DFT results

| Formula | Space group | System | Functional | Photoluminescence (PL) emission energy of divalent manganese from r2SCAN with a Hubbard U correction [eV] |
|---|---|---|---|---|
| SrCaLaTaO<sub>6</sub> | P2<sub>1</sub> | - | r2SCAN+U, scaled to measurement | 1.91 |
| Ba<sub>2</sub>ZnTeO<sub>6</sub> | R-3m | - | r2SCAN+U, scaled to measurement | 1.70 |
| Ca<sub>2</sub>ThMoO<sub>4</sub>(PO<sub>4</sub>)<sub>2</sub> | I4<sub>1</sub>/amd | - | r2SCAN+U, scaled to measurement | 2.26 |
| Mg3Si2O5(OH)4 | P31m | - | r2SCAN+U, scaled to measurement | 1.60 |
| Ca(BF4)2 | I-4m2 | - | r2SCAN+U, scaled to measurement | 2.74 |
| Ca4Be3(SeO4)F12 | P-4m2 | - | r2SCAN+U, scaled to measurement | 2.73 |
| YCuMg3S5 | Cmcm | - | r2SCAN+U, scaled to measurement | 1.78 |
| MgSiF<sub>6</sub> (magnesium silicofluoride) | R-3 | - | r2SCAN+U, scaled to measurement | 2.22 |
| Mg<sub>4</sub>Be<sub>6</sub>O(PO<sub>4</sub>)<sub>6</sub> | P23 | - | r2SCAN+U, scaled to measurement | 2.49 |
| Rb<sub>3</sub>Mg<sub>4</sub>Au<sub>3</sub>Sb<sub>2</sub>O<sub>12</sub> | C2/m | - | r2SCAN+U, scaled to measurement | 1.63 |
| CaB<sub>2</sub>O<sub>4</sub> (calcium metaborate) | Pbcn | - | r2SCAN+U, scaled to measurement | 2.32 |
| NaLiCaZrF<sub>8</sub> | I-4 | - | r2SCAN+U, scaled to measurement | 2.59 |
| CaPb<sub>2</sub>O<sub>2</sub>Br<sub>2</sub> | Pnma | - | r2SCAN+U, scaled to measurement | 2.16 |
| sinhalite (MgAlBO<sub>4</sub>) | - | - | r2SCAN+U, scaled to measurement | 1.83 |
| Mg<sub>25</sub>Al<sub>2</sub>O<sub>28</sub> | R-3m | - | r2SCAN+U, scaled to measurement | 1.76 |
| Na<sub>6</sub>Ag<sub>4</sub>Mg<sub>5</sub>Si<sub>5</sub>O<sub>20</sub> | Pc | - | r2SCAN+U, scaled to measurement | 2.42 |
| MgCdHfO<sub>4</sub> | P4<sub>1</sub>22 | - | r2SCAN+U, scaled to measurement | 1.73 |
| SrZnO2 | Pnma | - | r2SCAN+U, scaled to measurement | 2.20 |
| SrCdB<sub>2</sub>O<sub>5</sub> | P2<sub>1</sub>/c | - | r2SCAN+U, scaled to measurement | 1.89 |
| K<sub>3</sub>Sr<sub>2</sub>Ca<sub>2</sub>Bi<sub>3</sub>F<sub>20</sub> | Cmmm | - | r2SCAN+U, scaled to measurement | 2.10 |
| La2MgHfO6 | P21/c | - | r2SCAN+U, scaled to measurement | 1.64 |
| SrTa<sub>2</sub>O<sub>6</sub> (strontium metatantalate) | P-31m | ion: Mn2+, site: Sr | r2SCAN+U, scaled to measurement | 2.57 |
| Mg2CdS3 | P-3m1 | - | r2SCAN+U, scaled to measurement | 1.84 |
| CaTe2O5 | Pbcn | - | r2SCAN+U, scaled to measurement | 2.12 |
| Ca<sub>4</sub>Nb<sub>2</sub>O<sub>9</sub> | P-3c1 | - | r2SCAN+U, scaled to measurement | 1.91 |
| MgBeF4 | I41/amd | - | r2SCAN+U, scaled to measurement | 2.34 |
| scheelite-type CaZnF<sub>4</sub> | - | ion: Mn2+, site: Ca | r2SCAN+U, scaled to measurement | 2.57 |
| MgZn4S5 | P3m1 | - | r2SCAN+U, scaled to measurement | 1.88 |
| Ca<sub>2</sub>MgScAlSiS<sub>8</sub> | P2<sub>1</sub>/m | - | r2SCAN+U, scaled to measurement | 1.81 |
| SrTa<sub>4</sub>O<sub>11</sub> | P6<sub>3</sub>22 | - | r2SCAN+U, scaled to measurement | 2.35 |
| Mg11HgB18O39 | P3m1 | - | r2SCAN+U, scaled to measurement | 2.32 |
| Mg<sub>2</sub>ZnO<sub>3</sub> | Immm | - | r2SCAN+U, scaled to measurement | 1.71 |